{"compound": "Ba2SiGeO6", "space_group": "Fm-3m", "method": "r2SCAN meta-GGA", "birefringence (extraordinary less ordinary index)": 0.000}
{"compound": "La2AuSi3", "space_group": "P-6m2", "method": "DFT (PBEsol)", "resistivity times mean free path, ρλ (in the basal plane) [10⁻¹⁶ Ω m²]": 13.16, "resistivity times mean free path, ρλ (along c) [10⁻¹⁶ Ω m²]": 48.34, "Poisson's ratio (Hill average)": 0.306, "longitudinal speed of sound in a polycrystal [km/s]": 4.595, "transverse speed of sound in a polycrystal [km/s]": 2.429, "elastic Debye temperature [K]": 289.1}
{"compound": "NiCo5", "space_group": "P2/m", "system": "on the lattice of NiCu5", "method": "HSE06 hybrid DFT", "calculated band gap [eV]": 0.0}
{"compound": "Ta2CrFe", "space_group": "Fm-3m", "system": "(001) biaxial strain, ε∥ = +3%, ε⊥ = 0", "method": "r2SCAN meta-GGA", "remark": "without LO-TO splitting", "highest zone-center phonon frequency [cm-1]": 291}
{"compound": "CaIr2SiSn", "space_group": "I4mm", "method": "PET-OMAD-S (machine-learned potential)", "formation energy [eV/atom]": -0.7}
{"compound": "ordered AlTe0.75S0.25", "space_group": "Cm", "method": "PET-MAD-S 1.6+D3(BJ) (machine-learned potential)", "volume [Å³/atom]": 29}
{"compound": "W3Mo", "space_group": "P4/mmm", "method": "vdW-DF", "volume [Å³/atom]": 17}
{"compound": "Pb2HgSeTe2", "space_group": "Imm2", "method": "r2SCAN meta-GGA", "density [g/cm³]": 8.489, "mean distance to the nearest neighbour [Å]": 3.074, "lattice constant a [Å]": 4.476, "lattice constant b [Å]": 6.268, "lattice constant c [Å]": 13.23, "mean distance from the Hg site to its 6 nearest neighbours [Å]": 3.075}
{"compound": "Bi2STeCl2", "space_group": "P3m1", "system": "+1% uniaxial deformation along [0001]", "method": "rVV10", "volume [Å³/atom]": 31}
{"compound": "BaSrIrNiO6", "space_group": "F-43m", "method": "AM05", "net magnetic moment [μB/atom]": 0.5}
{"compound": "Pt8Sn", "space_group": "I4/mmm", "method": "HSE06 hybrid DFT", "calculated band gap [eV]": 0.0}
{"compound": "V5Si", "space_group": "Cmmm", "system": "at 1.5 GPa", "method": "r2SCAN meta-GGA", "volume [Å³/atom]": 13}
{"compound": "Y2ZnPd3", "space_group": "R-3m", "method": "DFT (PBEsol)", "remark": "without LO-TO splitting", "highest zone-center phonon frequency [cm-1]": 264}
{"compound": "CdZnSeTe", "space_group": "P3m1", "method": "PET-OMat-S (machine-learned potential)", "remark": "without LO-TO splitting", "highest zone-center phonon frequency [cm-1]": 207}
{"compound": "Ba3Ti2S7", "space_group": "I4/mmm", "system": "at 0.5 gigapascals", "method": "optPBE-vdW", "density of states within about 0.4 eV of the Fermi level [states/eV per atom]": 0.257}
{"compound": "NbRhCu4", "space_group": "F-43m", "method": "r2SCAN meta-GGA", "lattice constant a [Å]": 6.722, "density [g/cm³]": 9.839, "mean distance to the nearest neighbour [Å]": 2.508}
{"compound": "Fe2Si", "space_group": "P-3m1", "method": "AM05", "net magnetic moment [μB/atom]": 0.7}
{"compound": "Pt3Au2", "space_group": "P-3m1", "method": "EAM (force field)", "bulk modulus [GPa]": 187}
{"compound": "MoTiSiGe3", "space_group": "C2", "system": "-2.25% biaxial strain in the (010) plane", "method": "r2SCAN meta-GGA", "density of states within about 0.2 eV of the Fermi level [states/eV per atom]": 0.290, "energy relative to the unstrained cell [meV/atom]": 17.31, "mean in-plane stress, positive in tension [GPa]": -8.976}
{"compound": "EuIrCuZn", "space_group": "R3m", "method": "r2SCAN meta-GGA", "remark": "without LO-TO splitting", "highest zone-center phonon frequency [cm-1]": 240}
{"compound": "SiI4", "space_group": "I-42m", "method": "HSE06+D3", "remark": "without LO-TO splitting", "highest zone-center phonon frequency [cm-1]": 397}
{"compound": "LuAu5", "space_group": "F-43m", "method": "DFT (PBEsol)", "volume [Å³/atom]": 19}
{"compound": "Hf3ZrO", "space_group": "Pm-3m", "method": "HSE06 hybrid DFT", "remark": "doubtful: it includes the strain energy of another functional's geometry", "formation energy [eV/atom]": -1.1}
{"compound": "BSbO4", "space_group": "F-43m", "method": "WC", "formation energy [eV/atom]": -1.2}
{"compound": "Sr2OPo", "space_group": "P4/nmm", "system": "+1.5% [001]/[110] shear strain", "method": "r2SCAN+D3(BJ)", "mean electronic relative permittivity": 5.282, "long-wavelength refractive index (mean over directions)": 2.298}
{"compound": "TiNbC2", "space_group": "R-3m", "method": "r2SCAN meta-GGA", "formation energy [eV/atom]": -0.9}
{"compound": "Cd2TiSe2S2", "space_group": "Fmm2", "method": "DFT (PBEsol)", "formation energy [eV/atom]": -0.7}
{"compound": "Zn4SSe2Te", "space_group": "Pmm2", "method": "r2SCAN meta-GGA", "volume [Å³/atom]": 23}
{"compound": "NiPTe", "space_group": "P3m1", "method": "HSE06 hybrid DFT", "density of states within about 0.2 eV of the Fermi level [states/eV per atom]": 0.305, "mean Fermi velocity [10⁵ m/s]": 9.331}
{"compound": "MgCd2ZnTe4", "space_group": "Amm2", "method": "HSE06 hybrid DFT", "calculated smallest direct gap [eV]": 1.901}
{"compound": "Sr2CaAl", "space_group": "P4mm", "method": "SevenNet-0 (machine-learned potential)", "remark": "doubtful: it relaxed to a cell whose proportions differ from the given one's by over 8%; without LO-TO splitting", "highest zone-center phonon frequency [cm-1]": 175}
{"compound": "Sc2Si4O11", "space_group": "P-1", "method": "rVV10", "bulk modulus [GPa]": 66}